Simulation summary

compound & case & method & remark & result \\
\hline
a free-standing (110) film of 6 cation layers cut from tetragonal (P42/nmc) ZrO2 & indexed on a 3.6 × 3.6 × 5.2 Å cell, at +1.5% biaxial strain, bare, held to its symmetry & r2SCAN+rVV10 & not checked against measurements; keeps its phase only while its symmetry is held; the k-mesh can miss a band edge & χ (bulk CBM, two-surface average) 3.41 eV \\
substrate-free Hf$_{0.5}$Zr$_{0.5}$O$_{2}$ film 6 cation layers thick, cut parallel to the (001) plane of the monoclinic P21/c crystal & Hf/Zr alternating plane by plane, after adsorption of 2 HF per side per 27 Å² cell & one-shot HSE06 on r2SCAN+rVV10 orbitals and geometries & not checked against measurements; sensitive to the arrangement of H; the k-mesh can miss a band edge & E$_{vac}$ − E$_{CBM}$(bulk) at the surface with the higher vacuum level 3.22 eV; E$_{vac}$ − E$_{CBM}$(bulk) at the face with the lower vacuum level 1.97 eV \\
a free-standing (111) film of 5 cation layers cut from polar orthorhombic (Pca21) HfO2 & polar axis c, 1×2 cell, with 3 × (OH⁻ added on the positive face and H⁺ added on the negative face) per 90 Å² cell & one-shot HSE06 on r2SCAN+rVV10 orbitals and geometries & not checked against measurements; sensitive to the arrangement of H; the k-mesh can miss a band edge & EA (bulk band edge, positive polar face) 1.16 eV; E$_{vac}$ − E$_{CBM}$(bulk) at the negative polar face 0.31 eV \\
free-standing (100) film of 3 cation layers cut from body-centred tetragonal (P42/mnm) ZnO & indexed with a = 5.5 Å, b = 5.5 Å, c = 3.3 Å, no adsorbates & r2SCAN+rVV10 & not checked against measurements; the k-mesh can miss a band edge & χ (bulk CBM, two-surface average) 4.83 eV \\
unsupported (110) slab of rutile SnO$_{2}$ (space group P42/mnm) containing 4 cation layers & 2×1 supercell, 2 HCl adsorbed on each surface per 43 Å² cell & one-shot HSE06 on r2SCAN+rVV10 orbitals and geometries & not checked against measurements; sensitive to the arrangement of H; a one-shot gap may be too wide; the k-mesh can miss a band edge & χ (bulk CBM, two-surface average) 6.18 eV \\
freestanding (210)-oriented film of rocksalt MgO (Fm-3m, 11 cation layers thick) & zero adsorbate coverage & one-shot HSE06 on r2SCAN+rVV10 orbitals and geometries & not checked against measurements; the k-mesh can miss a band edge & χ (bulk CBM, two-surface average) -0.14 eV \\
freestanding (100) film of orthorhombic TiO$_{2}$ (brookite, space group Pbca) with a thickness of 6 cation layers & 1 adsorbed H$_{2}$O per face per 28 Å² surface unit cell, indices based on a 9.2 × 5.4 × 5.1 Å unit cell & r2SCAN+rVV10 & not checked against measurements; sensitive to the arrangement of H; the k-mesh can miss a band edge & χ (bulk CBM, two-surface average) 4.72 eV \\
free-standing β-Ga$_{2}$O$_{3}$ ($\bar{2}$01) slab (C2/m phase) with 6 cation layers & 12.2 × 3.0 × 5.8 Å cell setting, 2×1 lateral supercell, uptake of 2 HF per 45 Å² of each surface & one-shot HSE06 on r2SCAN+rVV10 orbitals and geometries & not checked against measurements; sensitive to the arrangement of H; the k-mesh can miss a band edge & χ (bulk CBM, two-surface average) 3.81 eV \\